Bi2O3 (bismuth oxide) in P6_3mc, hexagonal / r2SCANh (remark: without LO-TO splitting) / highest zone-center phonon 564 cm-1
BiB2S4 in P4/nnc / r2SCAN (remark: without LO-TO splitting) / highest zone-center phonon 799 cm-1
CdAlSiAs3 in C2221 / HSEsol (remark: without LO-TO splitting) / highest zone-center phonon 416 cm-1
Cd2ZnGaSi2As5S in P1 / HSEsol (remark: without LO-TO splitting) / highest zone-center phonon 453 cm-1
ScC2O4N2H4F in P4/n, tetragonal / HSE06 (remark: without LO-TO splitting) / highest zone-center phonon 3647 cm-1
tapiolite-(Mn) (manganese tantalate) / r2SCAN+U (remark: without LO-TO splitting) / highest zone-center phonon 882 cm-1
gallium niobium oxide Ga2Nb4O13 in C2/m, monoclinic / r2SCAN (remark: without LO-TO splitting) / highest zone-center phonon 1000 cm-1
calcium mercury titanium oxide CaHgTi2O6 in Cmcm, orthorhombic / r2SCANh (remark: without LO-TO splitting) / highest zone-center phonon 811 cm-1
Li5Sc4WIr4CuSn5 in I-4 / r2SCANh (remark: without LO-TO splitting) / highest zone-center phonon 420 cm-1
copper titanium niobium oxide Cu2Ti3Nb2O12 in C2, monoclinic / HSE06 (remark: without LO-TO splitting) / highest zone-center phonon 939 cm-1
C1 Li2 O2 Sc2 in R-3m, rhombohedral / r2SCAN (remark: without LO-TO splitting) / highest zone-center phonon 716 cm-1
NaBa7Fe2Ti3Nb3O24 in R3m / PBEsol+U (remark: without LO-TO splitting) / highest zone-center phonon 799 cm-1
calcium mercury oxide Ca9Hg11O20 in P-1, triclinic / r2SCAN0 (remark: without LO-TO splitting) / highest zone-center phonon 758 cm-1
Ge1 O8 Th1 Zr2 in Cm, monoclinic / r2SCAN (remark: without LO-TO splitting) / highest zone-center phonon 758 cm-1
CuBe4O5 in P-4m2 / r2SCAN+U (remark: without LO-TO splitting) / highest zone-center phonon 1061 cm-1
LiAlF4 (lithium tetrafluoroaluminate) in P2_1/c, monoclinic / r2SCAN+rVV10 (remark: without LO-TO splitting) / highest zone-center phonon 717 cm-1
Li2ZnSeS in P3m1 / r2SCAN (remark: without LO-TO splitting) / highest zone-center phonon 414 cm-1
KTlRe2O8 in Pmn21 / r2SCAN (remark: without LO-TO splitting) / highest zone-center phonon 1000 cm-1
MnTi2O6 in Pnnm / r2SCAN (remark: without LO-TO splitting) / highest zone-center phonon 805 cm-1
AlTaO4 in Cmmm / r2SCAN (remark: without LO-TO splitting) / highest zone-center phonon 859 cm-1
Al3 Ge1 Mg1 N5 in P2_1, monoclinic / r2SCAN (remark: without LO-TO splitting) / highest zone-center phonon 871 cm-1
aluminum vanadium oxide Al2V4O13 in C2/m, monoclinic / r2SCAN+U (remark: without LO-TO splitting) / highest zone-center phonon 1052 cm-1
NaRuO3 in Pnma / r2SCAN (remark: without LO-TO splitting) / highest zone-center phonon 786 cm-1
NaNbO2 in P63/mmc / HSE06 (remark: without LO-TO splitting) / highest zone-center phonon 715 cm-1
Ba1 Cd1 O4 in I4_1/a, tetragonal / r2SCANh (remark: without LO-TO splitting) / highest zone-center phonon 785 cm-1
sodium silver gold sulfide Na3Ag2AuS3 in Fddd, orthorhombic / r2SCANh (remark: without LO-TO splitting) / highest zone-center phonon 358 cm-1
lanthanum aluminum nitride LaAlN2 in Pna2_1, orthorhombic / r2SCAN (remark: without LO-TO splitting) / highest zone-center phonon 775 cm-1
magnesium zinc nitride Mg2ZnN2 in I4/mmm, tetragonal / r2SCANh (remark: without LO-TO splitting) / highest zone-center phonon 751 cm-1
Lu3 Na1 O12 Rb4 Ta2 in P2, monoclinic / r2SCANh (remark: without LO-TO splitting) / highest zone-center phonon 716 cm-1
TmY7Ac8O24 in P1 / r2SCAN (remark: without LO-TO splitting) / highest zone-center phonon 598 cm-1
Pb4Zr3TiO12 (PZT 75/25) in Pm, monoclinic / HSE06 (remark: without LO-TO splitting) / highest zone-center phonon 781 cm-1
TiTaVO6 in P42nm / r2SCAN (remark: without LO-TO splitting) / highest zone-center phonon 834 cm-1